{"compound": "1T-titanium diselenide", "space_group": "P3̄m1, No. 164", "system": "iridium substitutional on titanium, substituted fraction x = 1/9", "method": "optB88-vdW", "density of states within about 0.4 eV of the Fermi level [states/eV per atom]": 0.274}
{"compound": "InNb₅", "space_group": "P4/mmm, No. 123", "method": "r²SCAN", "density of states within about 0.4 eV of the Fermi level [states/eV per atom]": 0.806}
{"compound": "PtCu₃Au₂La₂", "space_group": "Cm, No. 8", "method": "GGA-PBEsol", "density of states within about 0.4 eV of the Fermi level [states/eV per atom]": 0.454, "energy of mixing from LaAuCu2 and LaAuPt2 in the Cmcm structure [meV/atom]": -52.40}
{"compound": "YSi₃", "space_group": "I4/mmm, No. 139", "system": "indium substitutional on yttrium (17-fold site), substituted fraction x = 1/8", "method": "r2SCAN+rVV10", "density of states within about 0.4 eV of the Fermi level [states/eV per atom]": 0.330}
{"compound": "MgZn2-type Cd₂Ca", "system": "tungsten substitutional on calcium, substituted fraction x = 1/12", "method": "GGA-PBEsol", "density of states within about 0.4 eV of the Fermi level [states/eV per atom]": 0.545}
{"compound": "Al₂Ni₂TaGe", "space_group": "I4/mmm, No. 139", "method": "LDA", "density of states within about 0.4 eV of the Fermi level [states/eV per atom]": 0.328}
{"compound": "AlB2-type zirconium diboride", "system": "antimony substitutional on zirconium, x_Sb = 6.25%", "method": "r²SCAN", "density of states within about 0.4 eV of the Fermi level [states/eV per atom]": 0.112}
{"compound": "Al₆NbTi", "space_group": "C2/m, No. 12", "system": "neutral aluminum vacancy (next to 8 Al, 2 Nb and 2 Ti), supercell size: 24 atoms", "method": "r²SCAN", "density of states within about 0.4 eV of the Fermi level [states/eV per atom]": 0.455}
{"compound": "W₃Ta₄", "space_group": "R3̄m, No. 166", "method": "AM05", "density of states within about 0.4 eV of the Fermi level [states/eV per atom]": 0.818}
{"compound": "In₂Rh₄CaBa", "space_group": "P2/m, No. 10", "method": "r²SCAN", "density of states within about 0.4 eV of the Fermi level [states/eV per atom]": 0.694, "energy of mixing from BaRh2In and CaRh2In in the R-3m structure [meV/atom]": 10.45}
{"compound": "InHf₂N", "space_group": "R3m, No. 160", "method": "vdW-DF3-opt2", "density of states within about 0.4 eV of the Fermi level [states/eV per atom]": 0.370}
{"compound": "Sn₄Zr₅", "space_group": "P6₃/mcm, No. 193", "method": "r²SCAN", "density of states within about 0.4 eV of the Fermi level [states/eV per atom]": 0.550}
{"compound": "fcc gold", "system": "rhodium substitutional, substituted fraction x = 1/27", "method": "HSE", "remark": "doubtful", "density of states within about 0.4 eV of the Fermi level [states/eV per atom]": 0.209}
{"compound": "AlGa₄CuO₈", "space_group": "F4̄3m, No. 216", "method": "r2SCAN+rVV10", "density of states within about 0.4 eV of the Fermi level [states/eV per atom]": 0.485}
{"compound": "dihafnium silicide", "space_group": "I4/mcm, No. 140", "system": "lead substitutional on silicon, substituted fraction x = 1/8", "method": "r²SCAN", "density of states within about 0.4 eV of the Fermi level [states/eV per atom]": 0.405}
{"compound": "Pd₃Np", "space_group": "P6₃/mmc, No. 194", "method": "optPBE-vdW", "density of states within about 0.4 eV of the Fermi level [states/eV per atom]": 1.549, "spin polarisation near the Fermi level [%]": 90.86, "largest spin moment on one atom [μB]": 3.291, "experiment": "Pd3Np (AuCu3 type, Pm-3m): ordered moment 2 μB (for Np, neutron diffraction or Mössbauer)"}
{"compound": "ZnMg₁₁Ba", "space_group": "P1̄, No. 2", "method": "vdW-DF-cx", "density of states within about 0.4 eV of the Fermi level [states/eV per atom]": 0.464}
{"compound": "TiNb₂Ba₃O₉", "space_group": "P3̄m1, No. 164", "system": "neutral niobium vacancy, supercell size: 30 atoms", "method": "r2SCAN-L", "density of states within about 0.4 eV of the Fermi level [states/eV per atom]": 0.502}
{"compound": "Sn₂Ag₄La₃Ge₂", "space_group": "C2/m, No. 12", "system": "aluminum substitutional on tin, substituted fraction x = 1/6", "method": "HSE", "density of states within about 0.4 eV of the Fermi level [states/eV per atom]": 0.260}
{"compound": "Hf6RhSn2", "space_group": "P-62m", "system": "Sc substituting for Hf (13-fold site), 1 in 18", "method": "N12", "density of states within about 0.4 eV of the Fermi level [states/eV per atom]": 0.835}
{"compound": "Ga₅N₂Sb₃", "space_group": "Cm, No. 8", "method": "BEEF-vdW", "density of states within about 0.4 eV of the Fermi level [states/eV per atom]": 0.155}
{"compound": "Ir₃Ru", "space_group": "I4/mmm, No. 139", "system": "cobalt substitutional on iridium (site 2 of 2), substituted fraction x = 1/24", "method": "HSE", "density of states within about 0.4 eV of the Fermi level [states/eV per atom]": 0.631, "spin polarisation near the Fermi level [%]": -1.89, "net spin moment of the cell [μB]": 2.743, "largest spin moment on one atom [μB]": 2.364}
{"compound": "Ga₂ZnCuLa", "space_group": "I4̄m2, No. 119", "method": "optB88-vdW", "density of states within about 0.4 eV of the Fermi level [states/eV per atom]": 0.445}
{"compound": "Pt₃NiSi₄", "space_group": "Pm, No. 6", "method": "r²SCAN", "density of states within about 0.4 eV of the Fermi level [states/eV per atom]": 0.257, "shear modulus (Hill average) [GPa]": 83.45, "Young's modulus (Hill average) [GPa]": 218.1, "energy of mixing from NiSi and PtSi in the Pnma structure [meV/atom]": -0.634, "Poisson's ratio (Hill average)": 0.307, "longitudinal speed of sound in a polycrystal [km/s]": 5.224}